TlAlPo2 [I4/mcm], +4.5% biaxial strain in the (001) plane
functional: PBEsol
atomic volume: 34 Å³ per atom

Pt3PdNi4 [Pmm2]
functional: PBEsol
atomic volume: 13 Å³ per atom

Ti2V2C3 [R3m, rhombohedral], under 12 GPa pressure
functional: PBEsol
atomic volume: 10 Å³ per atom

SrCo2O3 [Cmmm, orthorhombic]
functional: PBEsol
atomic volume: 13 Å³ per atom

V6WFe [Amm2, orthorhombic], -0.5% isotropic strain within the (001) plane
functional: SevenNet-l3i5 (machine-learned potential)
atomic volume: 13 Å³ per atom

LaZr [Pm-3m, cubic]
functional: HSE06
atomic volume: 29 Å³ per atom

Nb2Co2In [P4/mbm, tetragonal], uniaxially strained by -1.5% along [100]
functional: PBEsol
atomic volume: 15 Å³ per atom

CaPb2S3 [I4/mmm]
functional: HSE06
atomic volume: 26 Å³ per atom

K4Ta3NbO12 [Im-3m]
functional: PBEsol
atomic volume: 13 Å³ per atom

SrLaPt2P2 [P-3m1, trigonal], +1% isotropic strain within the (0001) plane
functional: PBEsol
atomic volume: 21 Å³ per atom

CaPbTeO6 [P312, trigonal]
functional: HSE06
atomic volume: 14 Å³ per atom

K2CdSiTe4 [I-42m, tetragonal], +1% isotropic strain within the (110) plane
functional: PET-MAD-S 1.6 (machine-learned potential)
atomic volume: 34 Å³ per atom

Ti2MnPt2CoAl2 [C222, orthorhombic], chemically ordered, C222
functional: PBEsol
atomic volume: 13 Å³ per atom

RbLiGeF6 [P312, trigonal]
functional: PET-MAD-S 1.6 (machine-learned potential)
atomic volume: 15 Å³ per atom

PdNiInSn [P4mm, tetragonal]
functional: PBEsol
atomic volume: 17 Å³ per atom

BaSrHgSi [F-43m, cubic]
functional: BEEF-vdW
atomic volume: 33 Å³ per atom